First-principles data

Calculations on Ba3SiO5 in Pa-3 with r2SCAN0 yield a net magnetic moment of 0.0 μB/atom.